Relaxed structures from a DFT study of Te on Se's site in Zn4SeS3 (P-43m)

They can include metastable forms and reference structures, such as a clean host or a free molecule. Learned potentials proposed many of the starting structures, and made any amorphous part.

A periodic cell (S18Se5TeZn24), relaxed in r2SCAN:
48
Lattice="-5.4591 -5.4591 5.4591 -5.4591 5.4591 5.4591 -5.4591 0 -10.9182" pbc="T T T"
Zn -6.843 1.384 -6.873
S -8.161 -2.699 -5.456
Se -5.446 0 -5.475
S -8.159 2.701 -5.461
Zn -6.837 -1.376 -4.055
Zn -9.515 1.401 -4.061
Zn -9.444 -3.979 -3.985
S -2.754 0.004 -2.76
S -10.914 -2.696 -2.706
S -5.458 -2.726 -2.728
S -13.626 -0.003 -2.747
S -8.185 0.006 -2.732
S -10.916 2.7 -2.703
Zn -6.849 -4.045 -1.383
Zn -9.516 -1.371 -1.385
Zn -4.055 -1.399 -1.407
Zn -12.321 1.384 -1.381
Zn -6.858 1.41 -1.41
Zn -9.511 4.053 -1.404
S -8.188 -2.712 -0.002
Se -10.92 0.004 0.021
Se -5.455 0.005 -0.026
S -8.188 2.723 -0.003
Zn -9.528 -4.043 1.379
Zn -12.323 -1.398 1.403
Zn -6.859 -1.37 1.382
Zn -9.518 1.411 1.405
Zn -4.056 1.386 1.378
Zn -6.866 4.053 1.4
S -10.918 -2.725 2.723
S -5.461 -2.698 2.7
S -8.192 0.006 2.726
S -2.751 -0.003 2.743
S -5.461 2.702 2.7
S -13.623 0.004 2.755
Zn -6.933 -3.98 3.98
Zn -3.987 3.98 3.986
Zn -9.539 -1.376 4.051
Zn -4.07 -1.399 4.071
Zn -6.861 1.399 4.057
Te -5.459 -5.456 5.456
S -8.216 -2.7 5.451
Se -10.93 -0.001 5.47
Se -5.457 0.006 5.458
S -8.216 2.702 5.455
Zn -6.847 -1.398 6.843
Zn -9.533 1.384 6.869
Zn -6.93 3.98 6.929

A periodic cell (S18Se5TeZn24, charge +2), relaxed in r2SCAN:
48
Lattice="-5.4591 -5.4591 5.4591 -5.4591 5.4591 5.4591 -5.4591 0 -10.9182" pbc="T T T"
Zn -6.959 1.229 -6.9
S -8.037 -2.649 -5.531
Se -5.403 0.05 -5.517
S -8.15 2.693 -5.483
Se -10.961 -0.016 -5.408
Te -11.116 -5.078 -5.07
Zn -6.73 -1.342 -4.074
Zn -9.541 1.4 -4.075
Zn -8.915 -4.003 -3.996
S -11.132 -3.287 -3.291
S -8.119 0.047 -2.798
S -13.612 -0.003 -2.728
S -2.762 -0.01 -2.729
S -10.887 2.74 -2.744
Zn -14.746 -1.603 -1.602
Zn -6.754 -4.025 -1.369
Zn -4.067 -1.385 -1.365
Zn -12.227 1.391 -1.44
Zn -6.827 1.45 -1.408
Zn -9.498 4.047 -1.397
Zn -9.106 -1.085 -1.123
S -8.125 -2.748 0.024
Se -10.893 -0.014 -0.016
Se -5.498 0.003 -0.002
S -8.178 2.732 -0.006
Zn -9.508 -4.045 1.401
Zn -12.251 -1.456 1.368
Zn -6.834 -1.38 1.446
Zn -9.492 1.422 1.406
Zn -4.173 1.41 1.418
Zn -6.89 4.082 1.394
Zn -1.585 -1.491 1.578
S -10.895 -2.735 2.706
S -8.183 0.023 2.732
S -10.881 2.748 2.724
S -5.497 -2.756 2.751
S -13.479 -0.077 2.803
S -2.938 -0.058 2.781
S -5.525 2.775 2.801
Zn -7.076 -3.918 3.976
Zn -9.595 -1.316 3.995
Zn -4.18 -1.463 4.135
Zn -6.896 1.389 4.117
S -8.393 -2.691 5.421
Se -10.917 0.004 5.498
S -8.218 2.729 5.497
Zn -6.99 -1.435 6.723
Zn -9.547 1.395 6.884

A periodic cell (S18Se5TeZn24, charge +2, atomic moments summing to 1.4 μB), relaxed in r2SCAN:
48
Lattice="-5.4591 -5.4591 5.4591 -5.4591 5.4591 5.4591 -5.4591 0 -10.9182" pbc="T T T"
S -8.225 0.018 -8.151
Zn -6.842 1.389 -6.848
S -8.177 -2.719 -5.471
Se -5.45 -0.02 -5.472
S -8.171 2.714 -5.462
Zn -9.505 1.387 -4.066
Zn -6.839 -1.381 -4.041
Zn -9.371 -3.922 -3.9
S -2.752 -0.024 -2.754
S -10.925 -2.708 -2.715
S -8.187 -0.003 -2.736
S -10.908 2.724 -2.74
S -5.46 2.724 -2.731
Zn -14.851 -1.473 -1.508
Zn -6.838 -4.041 -1.378
Zn -9.499 -1.369 -1.378
Zn -4.084 -1.411 -1.405
Zn -12.316 1.389 -1.399
Zn -6.858 1.404 -1.399
Zn -9.507 4.041 -1.389
S -8.192 -2.731 -0.002
Se -10.922 0.009 -0.001
Se -5.455 -0.004 -0.004
S -8.184 2.721 0
Zn -9.548 -4.044 1.375
Zn -12.296 -1.414 1.389
Zn -6.881 -1.377 1.381
Zn -9.516 1.404 1.398
Zn -4.063 1.392 1.384
Zn -6.857 4.041 1.389
Zn -1.546 -1.487 1.534
S -5.447 -2.724 2.717
S -13.621 -0.024 2.744
S -8.184 0.002 2.731
S -10.92 2.723 2.725
S -5.454 2.719 2.723
Zn -7.026 -3.921 3.916
Zn -9.546 -1.372 4.032
Zn -4.085 -1.39 4.084
Zn -6.859 1.395 4.052
Te -5.458 -5.447 5.452
S -8.212 -2.7 5.46
Se -10.924 -0.005 5.464
Se -5.457 0.016 5.452
S -8.193 2.727 5.451
Zn -6.833 -1.388 6.827
Zn -9.523 1.384 6.849
S -8.147 0.013 8.145

A periodic cell (S18Se5TeZn24, charge +4), relaxed in r2SCAN:
48
Lattice="-5.4591 -5.4591 5.4591 -5.4591 5.4591 5.4591 -5.4591 0 -10.9182" pbc="T T T"
Zn -6.822 1.195 -6.809
S -7.989 -2.596 -5.617
S -8.169 2.639 -5.567
Se -10.854 0.028 -5.486
Se -5.461 -0.039 -5.251
Zn -9.334 -3.952 -4.534
Zn -9.469 1.375 -4.036
Zn -6.852 -1.437 -3.923
S -10.859 2.779 -2.813
S -2.726 -0.06 -2.712
S -8.2 -0.022 -2.7
S -5.492 2.718 -2.683
S -8.808 -4.801 -2.399
S -10.294 -3.287 -2.41
Zn -12.243 1.393 -1.523
Zn -4.08 -1.434 -1.388
Zn -6.901 1.379 -1.373
Zn -9.68 4.032 -1.276
Zn -6.863 -3.885 -1.241
Zn -9.352 -1.379 -1.238
Se -10.929 0.004 -0.046
Se -5.454 -0.01 -0.019
S -8.233 2.734 -0.037
S -8.118 -2.652 0.24
Zn -11.992 -1.778 1.037
Zn -9.525 1.405 1.401
Zn -4.06 1.376 1.365
Zn -6.89 4.024 1.367
Zn -9.493 -4.029 1.487
Zn -6.806 -1.271 1.515
S -5.47 2.681 2.635
S -2.724 0.009 2.69
S -5.409 -2.716 2.754
S -8.204 0.046 2.766
S -10.928 2.678 2.771
Zn -7.022 -3.896 3.873
Zn -3.966 3.921 3.86
Zn -4.029 -1.358 4.03
Zn -9.594 -1.316 4.006
Zn -6.832 1.432 4.036
Te -5.493 5.399 5.34
S -8.275 -2.719 5.383
Se -11.011 -0.008 5.435
S -8.224 2.673 5.437
Zn -7.179 -1.069 6.444
Zn -9.587 1.386 6.818
Zn -7.013 3.937 6.912
S -8.185 0.017 8.13

A periodic cell (S18Se5TeZn24, charge +4, atomic moments summing to 1.4 μB), relaxed in r2SCAN:
48
Lattice="-5.4591 -5.4591 5.4591 -5.4591 5.4591 5.4591 -5.4591 0 -10.9182" pbc="T T T"
Zn -6.804 1.188 -6.82
S -7.988 -2.582 -5.623
S -8.153 2.623 -5.568
Se -10.847 0.015 -5.482
Se -5.471 -0.033 -5.25
Zn -9.321 -3.953 -4.54
Zn -9.469 1.37 -4.04
Zn -6.874 -1.421 -3.916
S -10.839 2.778 -2.797
S -2.736 -0.05 -2.719
S -8.215 -0.018 -2.687
S -5.502 2.724 -2.687
S -8.778 -4.815 -2.402
S -10.277 -3.304 -2.426
Zn -12.243 1.411 -1.525
Zn -4.073 -1.421 -1.387
Zn -6.914 1.395 -1.375
Zn -9.664 4.051 -1.262
Zn -6.866 -3.88 -1.232
Zn -9.355 -1.381 -1.232
Se -10.932 0.018 -0.044
Se -5.476 0.001 -0.021
S -8.239 2.738 -0.026
S -8.134 -2.655 0.241
Zn -11.99 -1.77 1.031
Zn -4.064 1.385 1.339
Zn -9.52 1.419 1.419
Zn -6.9 4.034 1.363
Zn -9.5 -4.036 1.496
Zn -6.809 -1.277 1.512
S -5.485 2.682 2.646
S -5.414 -2.704 2.742
S -2.698 0.024 2.655
S -8.209 0.054 2.762
S -10.94 2.694 2.773
Zn -3.931 3.869 3.842
Zn -6.998 -3.911 3.888
Zn -4.026 -1.354 4.004
Zn -9.597 -1.316 3.997
Zn -6.838 1.412 4.053
Te -5.485 5.375 5.345
S -8.273 -2.708 5.38
Se -11.013 -0.009 5.432
S -8.236 2.668 5.442
Zn -7.18 -1.067 6.454
Zn -9.615 1.378 6.816
Zn -7.017 3.883 6.932
S -8.194 0.024 8.152

A periodic cell (S18Se5TeZn24, charge -2), relaxed in r2SCAN with forces of up to 0.12 eV/Å left:
48
Lattice="-5.4591 -5.4591 5.4591 -5.4591 5.4591 5.4591 -5.4591 0 -10.9182" pbc="T T T"
Zn -6.785 1.306 -6.814
S -8.173 -2.648 -5.743
Se -10.891 -0.013 -5.469
S -8.155 2.674 -5.495
Te -10.741 -5.292 -5.316
Se -5.555 -0.137 -5.329
Zn -4.082 1.319 -4.099
Zn -9.498 1.425 -4.061
Zn -12.272 4.057 -4.005
Zn -9.014 -3.593 -3.655
Zn -7.174 -1.779 -3.724
S -2.655 0.032 -2.744
S -8.229 0.079 -2.664
S -10.919 2.666 -2.708
S -10.986 -2.669 -2.645
Zn -7.274 -3.617 -1.893
Zn -12.351 1.344 -1.459
Zn -14.935 -1.414 -1.412
Zn -3.909 -1.352 -1.361
Zn -6.841 1.446 -1.41
Zn -9.575 -1.333 -1.332
Zn -9.577 3.966 -1.271
Se -5.428 0.009 -0.024
S -8.259 -2.693 0.059
Se -10.985 0.046 0.087
S -8.135 2.685 0.068
Zn -12.339 -1.479 1.44
Zn -6.858 -1.394 1.354
Zn -9.456 1.376 1.445
Zn -4.043 1.44 1.359
Zn -6.779 4.112 1.351
S -5.456 -2.71 2.633
S -10.86 -2.759 2.725
S -2.73 0.054 2.685
S -5.439 2.736 2.718
S -13.663 -0.275 2.839
S -8.134 -0.028 2.754
S -10.655 2.763 2.794
Zn -4.091 -1.352 3.927
Zn -6.823 -4.007 4.025
Zn -9.582 -1.328 4.087
Zn -6.83 1.407 4.067
Se -11.022 0.109 5.344
S -8.204 -2.688 5.409
S -8.117 2.725 5.505
Zn -6.851 -1.428 6.834
Zn -9.558 1.344 6.773
S -8.199 -0.033 8.105

A periodic cell (S18Se5TeZn24, charge -1, atomic moments summing to 0.5 μB), relaxed in r2SCAN:
48
Lattice="-5.4591 -5.4591 5.4591 -5.4591 5.4591 5.4591 -5.4591 0 -10.9182" pbc="T T T"
Zn -6.858 1.349 -6.862
S -8.126 -2.669 -5.568
Se -10.91 0.002 -5.454
S -8.171 2.689 -5.481
Se -5.448 -0.024 -5.447
Te -10.775 -5.316 -5.316
Zn -9.504 1.417 -4.053
Zn -6.894 -1.446 -4.013
Zn -12.323 4.031 -4.023
Zn -9.14 -3.706 -3.681
S -11.03 -2.663 -2.675
S -8.183 0.034 -2.721
S -2.703 0.004 -2.729
S -10.927 2.68 -2.712
Zn -7 -3.931 -1.545
Zn -14.945 -1.418 -1.415
Zn -9.491 -1.433 -1.432
Zn -4.015 -1.39 -1.394
Zn -12.324 1.353 -1.41
Zn -6.859 1.43 -1.41
Zn -9.528 3.989 -1.375
Se -10.913 -0.016 0.011
Se -5.452 0.008 -0.02
S -8.172 2.704 0.039
S -8.2 -2.701 0.053
Zn -9.501 -4.079 1.397
Zn -12.293 -1.465 1.387
Zn -6.862 -1.36 1.398
Zn -9.512 1.384 1.407
Zn -4.058 1.408 1.389
Zn -6.834 4.088 1.373
S -10.875 -2.749 2.73
S -5.474 -2.696 2.701
S -2.759 0 2.719
S -5.454 2.738 2.716
S -10.848 2.753 2.727
S -13.602 -0.175 2.779
S -8.176 0.015 2.751
Zn -6.875 -4.015 4.048
Zn -4.076 -1.396 4.04
Zn -9.556 -1.343 4.068
Zn -6.84 1.415 4.068
S -8.232 -2.691 5.436
Se -10.981 0.08 5.405
S -8.18 2.724 5.474
Zn -6.893 -1.382 6.837
Zn -9.562 1.401 6.841
S -8.209 0.01 8.152

A periodic cell (S18Se5TeZn24, charge +1, atomic moments summing to 0.7 μB), relaxed in r2SCAN with forces of up to 0.12 eV/Å left:
48
Lattice="-5.4591 -5.4591 5.4591 -5.4591 5.4591 5.4591 -5.4591 0 -10.9182" pbc="T T T"
Zn -6.841 1.374 -6.862
Zn -9.427 3.974 -6.931
Zn -9.53 -1.386 -6.843
S -8.152 -2.692 -5.469
Se -5.427 -0.003 -5.461
S -8.159 2.693 -5.461
Zn -9.511 1.394 -4.058
Zn -9.416 -3.916 -3.976
Zn -6.834 -1.371 -4.049
S -10.924 -2.703 -2.711
S -5.458 -2.728 -2.733
S -8.183 0.002 -2.726
S -2.728 -0.005 -2.729
S -10.916 2.705 -2.718
Zn -6.855 -4.036 -1.396
Zn -9.512 -1.373 -1.384
Zn -4.062 -1.415 -1.399
Zn -12.319 1.381 -1.391
Zn -6.854 1.408 -1.399
Zn -9.516 4.044 -1.401
S -8.188 -2.718 -0.003
Se -10.924 0 0.015
Se -5.451 -0.001 -0.02
S -8.188 2.724 -0.003
Zn -9.522 -4.035 1.393
Zn -12.314 -1.414 1.395
Zn -6.864 -1.374 1.381
Zn -9.521 1.408 1.396
Zn -4.057 1.382 1.387
Zn -6.861 4.045 1.397
S -10.919 -2.728 2.729
S -5.45 -2.702 2.706
S -13.648 -0.004 2.724
S -8.193 0.001 2.721
S -2.745 -0.005 2.744
S -5.459 2.704 2.711
Zn -6.962 -3.915 3.971
Zn -9.544 -1.371 4.045
Zn -6.864 1.393 4.052
Te -5.459 -5.458 5.457
S -8.223 -2.692 5.464
Se -10.949 -0.003 5.457
Se -5.458 0.009 5.456
S -8.217 2.691 5.455
Zn -6.846 -1.385 6.84
Zn -9.537 1.374 6.859
Zn -6.952 3.971 6.927
S -8.17 -0.004 8.169

A periodic cell (S18Se5TeZn24, charge +3, atomic moments summing to 0.7 μB), relaxed in r2SCAN:
48
Lattice="-5.4591 -5.4591 5.4591 -5.4591 5.4591 5.4591 -5.4591 0 -10.9182" pbc="T T T"
Zn -6.979 1.229 -6.882
S -8.027 -2.641 -5.536
Se -5.402 0.044 -5.517
S -8.155 2.7 -5.478
Se -10.949 -0.016 -5.406
Te -11.144 -5.023 -5.049
Zn -6.734 -1.336 -4.065
Zn -9.535 1.405 -4.07
Zn -8.911 -3.956 -3.982
S -11.132 -3.283 -3.268
S -8.115 0.053 -2.795
S -10.886 2.753 -2.756
S -13.609 -0.004 -2.732
S -2.764 -0.014 -2.736
Zn -14.737 -1.622 -1.626
Zn -6.752 -4.025 -1.375
Zn -4.063 -1.386 -1.358
Zn -12.217 1.393 -1.445
Zn -6.829 1.454 -1.4
Zn -9.499 4.046 -1.396
Zn -9.096 -1.067 -1.105
S -8.12 -2.756 0.024
Se -10.896 -0.014 -0.011
Se -5.501 -0.009 -0.004
S -8.183 2.727 -0.003
Zn -9.524 -4.038 1.387
Zn -12.249 -1.456 1.37
Zn -6.849 -1.387 1.448
Zn -9.5 1.42 1.409
Zn -4.18 1.391 1.438
Zn -6.891 4.066 1.388
Zn -1.596 -1.499 1.574
S -5.479 -2.764 2.746
S -10.897 -2.737 2.711
S -8.183 0.01 2.74
S -10.879 2.749 2.727
S -13.498 -0.071 2.785
S -2.934 -0.066 2.784
S -5.528 2.765 2.792
Zn -7.102 -3.888 3.913
Zn -9.582 -1.335 3.998
Zn -4.172 -1.461 4.142
Zn -6.886 1.377 4.115
S -8.381 -2.716 5.436
Se -10.921 -0.01 5.493
S -8.21 2.721 5.484
Zn -6.979 -1.419 6.731
Zn -9.53 1.385 6.87

A periodic cell (S36Se11TeZn48), relaxed in r2SCAN:
96
Lattice="5.4591 10.9182 5.4591 5.4591 5.4591 -10.9182 -5.4591 10.9182 -5.4591" pbc="T T T"
Zn 1.392 14.98 -12.319
Se 0.011 10.921 -10.912
S 2.724 13.643 -10.925
Se 0.003 16.382 -10.915
S 2.73 19.113 -10.918
Zn 4.056 9.522 -9.527
Zn 1.409 12.315 -9.511
Zn -1.404 14.977 -9.53
Zn 4.052 14.972 -9.53
Zn 1.407 17.777 -9.513
Zn 4.052 20.444 -9.519
Zn 6.866 23.235 -9.509
S 5.455 8.222 -8.16
S -2.688 10.911 -8.221
S 2.73 10.912 -8.185
S -0.008 13.642 -8.2
S 5.451 13.643 -8.198
S 2.732 16.369 -8.191
S 5.454 19.111 -8.197
S 2.72 21.831 -8.181
S 5.452 24.533 -8.157
Zn 4.058 6.855 -6.859
Zn 1.388 9.518 -6.863
Zn -1.395 12.314 -6.855
Zn 4.055 12.315 -6.862
Zn 1.392 14.967 -6.876
Zn 6.847 14.974 -6.868
Zn 4.063 17.77 -6.868
Zn 1.387 20.425 -6.861
Zn 6.841 20.445 -6.867
Zn 6.859 9.545 -6.837
Zn 4.047 23.211 -6.835
S 2.716 8.182 -5.467
Te -5.453 10.917 -5.452
Se 0.007 10.922 -5.452
S 2.721 13.644 -5.468
S 8.157 13.623 -5.456
S -2.699 13.681 -5.461
Se 0.013 16.378 -5.479
Se 5.46 16.376 -5.459
S 2.731 19.099 -5.47
S 8.159 19.13 -5.459
Se 0.006 5.462 -5.448
Se 5.438 10.919 -5.446
Zn -1.401 9.521 -4.066
Zn 4.042 9.507 -4.068
Zn -1.377 15.004 -4.058
Zn 4.057 14.966 -4.073
Zn 1.41 17.758 -4.079
Zn 6.866 17.766 -4.057
Zn 4.079 20.42 -4.089
Zn 1.407 6.856 -4.049
Zn 1.407 12.318 -4.049
Zn 6.838 12.299 -4.05
Zn -3.983 12.401 -3.982
Zn 9.445 14.906 -3.98
S 0.002 2.753 -2.757
S 0.004 19.084 -2.761
S 2.734 5.454 -2.728
S -0.007 8.184 -2.735
S 5.45 8.186 -2.738
S -2.7 10.922 -2.7
S 2.73 10.909 -2.725
S 5.447 13.639 -2.728
S 0 13.654 -2.728
S -2.72 16.378 -2.72
S 2.738 16.372 -2.739
S 8.156 16.367 -2.689
S 5.462 19.099 -2.739
Zn 1.481 20.366 -1.473
Zn 1.394 4.064 -1.401
Zn -1.399 6.853 -1.399
Zn 4.057 6.856 -1.404
Zn 1.388 9.513 -1.407
Zn -1.377 12.323 -1.376
Zn 4.052 12.309 -1.393
Zn 1.4 14.985 -1.406
Zn 6.829 14.96 -1.38
Zn -1.395 17.781 -1.395
Zn 4.084 17.753 -1.413
Se 0.003 5.463 0.004
S 2.721 8.184 -0.008
Se 0.004 10.909 0.004
Se 5.462 10.916 0.004
S 8.182 13.641 0.001
S 2.722 13.652 -0.005
Se 0.005 16.381 0.005
S 2.76 19.072 -0.006
Zn 1.407 6.854 1.407
Zn 4.051 9.514 1.387
Zn 1.385 12.324 1.385
Zn 6.865 12.31 1.407
Zn 4.053 14.986 1.382
S 2.705 10.918 2.705
S 2.731 16.37 2.731
Zn 3.992 12.392 3.991

A periodic cell (S18Se5TeZn24, charge +2), relaxed in HSE06:
48
Lattice="-5.4591 -5.4591 5.4591 -5.4591 5.4591 5.4591 -5.4591 0 -10.9182" pbc="T T T"
Zn -6.956 1.228 -6.891
S -8.032 -2.647 -5.535
Se -5.399 0.051 -5.522
S -8.148 2.697 -5.482
Se -10.958 -0.016 -5.407
Te -11.117 -5.058 -5.05
Zn -6.723 -1.338 -4.08
Zn -9.54 1.4 -4.079
Zn -8.905 -3.998 -3.994
S -11.124 -3.293 -3.298
S -8.122 0.042 -2.803
S -13.611 0.001 -2.722
S -2.763 -0.012 -2.728
S -10.882 2.745 -2.748
Zn -14.748 -1.599 -1.597
Zn -6.751 -4.032 -1.364
Zn -4.07 -1.385 -1.363
Zn -12.219 1.391 -1.442
Zn -6.826 1.45 -1.409
Zn -9.494 4.049 -1.396
Zn -9.116 -1.091 -1.131
S -8.13 -2.752 0.017
Se -10.894 -0.019 -0.02
Se -5.504 0 -0.007
S -8.179 2.729 -0.005
Zn -9.509 -4.05 1.397
Zn -12.245 -1.459 1.369
Zn -6.834 -1.383 1.443
Zn -9.498 1.42 1.405
Zn -4.186 1.407 1.415
Zn -6.89 4.081 1.394
Zn -1.591 -1.498 1.583
S -10.89 -2.737 2.706
S -8.185 0.022 2.73
S -10.885 2.747 2.723
S -5.497 -2.758 2.752
S -13.476 -0.078 2.801
S -2.939 -0.05 2.782
S -5.526 2.778 2.808
Zn -7.082 -3.914 3.972
Zn -9.597 -1.311 4
Zn -4.179 -1.462 4.137
Zn -6.896 1.383 4.117
S -8.395 -2.69 5.428
Se -10.918 0.003 5.505
S -8.217 2.727 5.495
Zn -6.989 -1.426 6.722
Zn -9.547 1.393 6.882

A periodic cell (S18Se5TeZn24, charge +1, net moment 1 μB), relaxed in HSE06:
48
Lattice="-5.4591 -5.4591 5.4591 -5.4591 5.4591 5.4591 -5.4591 0 -10.9182" pbc="T T T"
S -8.203 0.003 -8.17
Zn -9.394 3.942 -6.951
Zn -6.837 1.372 -6.851
Zn -9.531 -1.378 -6.842
S -8.137 -2.679 -5.484
Se -5.421 0 -5.456
S -8.154 2.689 -5.447
Zn -9.516 1.385 -4.058
Zn -9.388 -3.866 -3.964
Zn -6.83 -1.364 -4.045
S -10.933 -2.7 -2.708
S -8.184 0.003 -2.726
S -2.707 -0.012 -2.709
S -10.91 2.712 -2.721
S -5.457 2.726 -2.727
Zn -6.863 -4.041 -1.405
Zn -9.508 -1.372 -1.382
Zn -4.076 -1.415 -1.396
Zn -12.31 1.381 -1.395
Zn -6.854 1.401 -1.398
Zn -9.518 4.043 -1.39
S -8.188 -2.726 -0.002
Se -10.924 0.001 0.008
Se -5.452 0 -0.013
S -8.188 2.719 -0.003
Zn -9.515 -4.041 1.4
Zn -12.3 -1.414 1.392
Zn -6.867 -1.373 1.379
Zn -9.522 1.401 1.394
Zn -4.067 1.379 1.392
Zn -6.859 4.042 1.386
S -5.441 -2.702 2.704
S -13.668 -0.011 2.703
S -8.192 0.003 2.721
S -10.919 2.725 2.722
S -5.467 2.71 2.714
Zn -6.991 -3.865 3.957
Zn -9.546 -1.364 4.041
Zn -6.86 1.384 4.053
S -8.223 2.688 5.44
S -8.237 -2.68 5.48
Se -10.955 -0.002 5.45
Se -5.458 0.01 5.457
Te -5.458 5.427 5.458
Zn -6.844 -1.378 6.84
Zn -9.54 1.37 6.846
Zn -6.986 3.94 6.946
S -8.172 0.004 8.166

A periodic cell (S18Se5TeZn24), relaxed in HSE06:
48
Lattice="-5.4591 -5.4591 5.4591 -5.4591 5.4591 5.4591 -5.4591 0 -10.9182" pbc="T T T"
Zn -6.843 1.384 -6.873
S -8.161 -2.699 -5.456
Se -5.446 0 -5.475
S -8.159 2.701 -5.461
Zn -6.837 -1.376 -4.055
Zn -9.515 1.401 -4.061
Zn -9.444 -3.979 -3.985
S -2.754 0.004 -2.76
S -10.914 -2.696 -2.706
S -5.458 -2.726 -2.728
S -13.626 -0.003 -2.747
S -8.185 0.006 -2.732
S -10.916 2.7 -2.703
Zn -6.849 -4.045 -1.383
Zn -9.516 -1.371 -1.385
Zn -4.055 -1.399 -1.407
Zn -12.321 1.384 -1.381
Zn -6.858 1.41 -1.41
Zn -9.511 4.053 -1.404
S -8.188 -2.712 -0.002
Se -10.92 0.004 0.021
Se -5.455 0.005 -0.026
S -8.188 2.723 -0.003
Zn -9.528 -4.043 1.379
Zn -12.323 -1.398 1.403
Zn -6.859 -1.37 1.382
Zn -9.518 1.411 1.405
Zn -4.056 1.386 1.378
Zn -6.866 4.053 1.4
S -10.918 -2.725 2.723
S -5.461 -2.698 2.7
S -8.192 0.006 2.726
S -2.751 -0.003 2.743
S -5.461 2.702 2.7
S -13.623 0.004 2.755
Zn -6.933 -3.98 3.98
Zn -3.987 3.98 3.986
Zn -9.539 -1.376 4.051
Zn -4.07 -1.399 4.071
Zn -6.861 1.399 4.057
Te -5.459 -5.456 5.456
S -8.216 -2.7 5.451
Se -10.93 -0.001 5.47
Se -5.457 0.006 5.458
S -8.216 2.702 5.455
Zn -6.847 -1.398 6.843
Zn -9.533 1.384 6.869
Zn -6.93 3.98 6.929

A periodic cell (S18Se5TeZn24, charge +4, net moment 2 μB), relaxed in HSE06:
48
Lattice="-5.4591 -5.4591 5.4591 -5.4591 5.4591 5.4591 -5.4591 0 -10.9182" pbc="T T T"
Zn -6.791 1.175 -6.817
S -7.97 -2.567 -5.649
S -8.148 2.616 -5.56
Se -10.84 0.016 -5.487
Se -5.458 -0.02 -5.247
Zn -9.305 -3.939 -4.569
Zn -9.467 1.362 -4.04
Zn -6.862 -1.421 -3.918
S -10.834 2.791 -2.816
S -2.728 -0.051 -2.691
S -8.211 -0.019 -2.69
S -5.505 2.718 -2.675
S -8.792 -4.812 -2.423
S -10.278 -3.319 -2.448
Zn -12.217 1.406 -1.524
Zn -4.087 -1.413 -1.368
Zn -6.923 1.397 -1.368
Zn -9.666 4.059 -1.265
Zn -6.864 -3.876 -1.234
Zn -9.352 -1.378 -1.235
Se -10.922 0.022 -0.041
Se -5.482 0.009 -0.007
S -8.25 2.745 -0.023
S -8.142 -2.663 0.234
Zn -11.995 -1.75 1.054
Zn -4.071 1.393 1.345
Zn -9.521 1.415 1.428
Zn -6.911 4.045 1.356
Zn -9.495 -4.031 1.508
Zn -6.816 -1.287 1.512
S -2.683 0.035 2.635
S -5.499 2.696 2.662
S -5.407 -2.713 2.75
S -8.205 0.047 2.766
S -10.931 2.699 2.78
Zn -3.876 3.819 3.808
Zn -7.04 -3.861 3.857
Zn -9.604 -1.31 3.996
Zn -4.021 -1.343 3.996
Zn -6.842 1.398 4.059
Te -5.491 5.362 5.341
S -8.274 -2.709 5.395
Se -11.018 -0.01 5.433
S -8.248 2.652 5.436
Zn -7.169 -1.067 6.466
Zn -9.626 1.368 6.814
Zn -7.065 3.831 6.95
S -8.199 0.03 8.164

A periodic cell (S18Se5TeZn24, charge -2), relaxed in HSE06:
48
Lattice="-5.4591 -5.4591 5.4591 -5.4591 5.4591 5.4591 -5.4591 0 -10.9182" pbc="T T T"
Zn -6.783 1.301 -6.81
S -8.17 -2.647 -5.737
Se -10.89 -0.008 -5.476
S -8.152 2.676 -5.495
Te -10.722 -5.281 -5.3
Se -5.573 -0.152 -5.315
Zn -4.089 1.306 -4.098
Zn -9.495 1.424 -4.067
Zn -12.266 4.057 -4.009
Zn -9.029 -3.607 -3.661
Zn -7.172 -1.788 -3.718
S -10.997 -2.673 -2.653
S -2.651 0.036 -2.737
S -8.222 0.078 -2.669
S -10.916 2.666 -2.71
Zn -7.263 -3.63 -1.877
Zn -12.347 1.344 -1.452
Zn -14.932 -1.414 -1.406
Zn -3.908 -1.351 -1.355
Zn -6.838 1.449 -1.409
Zn -9.571 -1.341 -1.348
Zn -9.586 3.976 -1.27
Se -5.431 0.009 -0.023
S -8.267 -2.697 0.062
Se -10.982 0.035 0.082
S -8.137 2.694 0.068
Zn -6.777 4.126 1.345
Zn -12.336 -1.48 1.44
Zn -6.864 -1.394 1.355
Zn -9.46 1.371 1.439
Zn -4.045 1.437 1.363
S -5.453 -2.711 2.633
S -10.856 -2.761 2.724
S -2.72 0.054 2.68
S -5.44 2.746 2.717
S -13.662 -0.27 2.838
S -8.136 -0.026 2.757
S -10.653 2.761 2.795
Zn -4.083 -1.349 3.927
Zn -6.817 -4.004 4.034
Zn -9.585 -1.326 4.084
Zn -6.831 1.414 4.063
Se -11.036 0.126 5.32
S -8.209 -2.689 5.41
S -8.117 2.724 5.508
Zn -6.852 -1.421 6.827
Zn -9.562 1.339 6.767
S -8.201 -0.03 8.11
